Calculated properties

Within LDA, YTa2Ge2 (I4/mmm) is found to have a heat of formation of -0.58 eV per atom.
Pb5CdS6 (#164) was studied in SevenNet-l3i5 (machine-learned potential), where its heat of formation equals -0.53 eV per atom.
Within OFR2, CoNi4Al5 (#123) is found to have a V/N of 11.6 Å^3/atom.
LaSbO4 (I41/a) was studied in PBEsol (remark: without LO-TO splitting), where its highest-frequency Γ mode without LO–TO splitting equals 708 cm^-1.
Within r2SCAN+D3(BJ)-ATM, KAlSnO4 (#82) is found to have a me* of 0.50 m0.
Within PBEsol+D3(BJ), Cd4HgS3Te2 (#160) is found to have a heat of formation of -0.37 eV per atom.
Within PBEsol, Zn3Al (#194) (remark: without LO-TO splitting) is found to have a highest-frequency Γ mode without LO–TO splitting of 268 cm^-1.
Si5C3 (I-42m) (+3% uniaxial strain along [001], other dimensions held) was studied in Tersoff (force field), where its E(ε) − E(0) equals 8.775 meV atom⁻¹ and its axial stress under uniaxial loading (tensile positive) equals 7.421 GPa.
Fr2AgAsCl6 (#225) (+1.2% isotropic strain within the (001) plane) was studied in PBEsol, where its static k value equals 15.7.
SnHgS2 (#164) was studied in r²SCAN, where its lowest q = 0 optical phonon frequency ν_opt (minus sign if imaginary) equals 16.07 cm^-1.
Nb5Cu (#65) was studied in MACE-MPA-0 (machine-learned potential), where its VRH shear modulus G equals 42.89 GPa, its polycrystalline Young's modulus (Hill) equals 118.5 GPa, its Voigt-Reuss-Hill Poisson ratio ν_VRH equals 0.382, its longitudinal sound velocity vl (polycrystalline) equals 5.139 km s⁻¹, its aggregate shear-wave velocity VS equals 2.249 km s⁻¹ and its elastic Debye temperature θD equals 292.7 K.
WRu3Al2 (P4/mmm) (+2% biaxial strain in the (100) plane) was studied in HSE06, where its lowest q = 0 optical phonon frequency ν_opt (minus sign if imaginary) equals 106.2 cm^-1.
Cu2SnS3 (#44) (-1% isotropic strain within the (001) plane) was studied in r²SCAN, where its lowest q = 0 optical phonon frequency ν_opt (minus sign if imaginary) equals 65.23 cm^-1.
WPtCuZn (#216) was studied in GAM (remark: without LO-TO splitting), where its highest-frequency Γ mode without LO–TO splitting equals 204 cm^-1.
CoIr3Sb4Te4 (#146) was studied in DD-r2SCANH, where its calculated minimum direct energy gap equals 1.273 eV.
W2ZnSi3 (#99) was studied in r²SCAN, where its c-axis resistivity scaling figure of merit (ρ0λ) equals 16.26 10⁻¹⁶ Ω m².
Within PBEsol, YSc2AlN4 (#160) is found to have a C44 of 132.9 GPa, a Voigt-Reuss-Hill Poisson ratio ν_VRH of 0.233, a longitudinal sound velocity vl (polycrystalline) of 8.895 km s⁻¹, an aggregate shear-wave velocity VS of 5.250 km s⁻¹ and an elastic Debye temperature θD of 773.9 K.
Within PBEsol, Sr2ZnO3 (#71) (remark: doubtful: two programs disagree under PBEsol) is found to have an orientationally averaged effective hole mass (harmonic average) of 1.289 m0.
HfCuGa5 (#123) was studied in LDA, where its DOS within ~0.2 eV of EF equals 0.333 states/eV per atom.
Ti2N2Se (P-3m1) was studied in PBEsol, where its heat of formation equals -1.44 eV per atom.
As measured, unstrained CdS (P63mc) has a band gap of 2.4 eV (bulk). hexagonal CdS (+2% [11-20] uniaxial strain) was studied in RS-DDH, where its calculated Eg equals 2.24 eV.
Hg2Zn3S5 (#160) (-1% [11-20] uniaxial strain) was studied in SevenNet-l3i5 (machine-learned potential), where its V/N equals 22.7 Å^3/atom.
Within PBEsol+D3(BJ), CdInGa4 (#119) is found to have a DOS within ~0.4 eV of EF of 0.382 states/eV per atom.
Within r²SCAN, Ra2LaSbO6 (#148) (uniaxial [11-20] strain of +1.5%, laterally clamped) (remark: doubtful; without LO-TO splitting) is found to have a highest-frequency Γ mode without LO–TO splitting of 705 cm^-1.